First-principles data

Au2InGa2 (0001) (space group No. 194), 19.7 Å thin film
functional: PBEsol
theoretical E_g: 0.0 eV